K2MnHf3S8 [R3m] by r2SCAN+rVV10 → electrons per atom (filled shells, K 3p) 6.0, band centre from the valence band top (filled shells, K 3p) -14.08 eV, electrons per atom (filled shells, Mn 3d) 5.3, band centre from the valence band top (filled shells, Mn 3d) -2.64 eV, electrons per atom (filled shells, Hf 5d) 2.6, electrons per atom (filled shells, S 3p) 4.8
Sr2Sb2Te [I4/mmm] by r2SCAN+rVV10 → permittivity at 633 nm (ε1) -0.76, permittivity at 633 nm (ε2) 1.6
Mn6RhPt [P4/mmm] by r2SCAN → states at Fermi level with spin-orbit coupling 0.39 per eV per atom, cohesive energy with spin-orbit coupling 4.11 eV/atom
CuMnFeS4 [P4122] by r2SCAN → resistivity times mean free path along worst axis 815 ×10⁻¹⁶ Ω m²